Simulation summary

Ta2AlC in P6_3/mmc, #194, W substitutional on Al; r²SCAN; local magnetic moment on W 0.0 μB; Ω_rel 2.7 Å^3; minimum W-Ta distance 2.86 angstrom; minimum W-Al distance 3.00 angstrom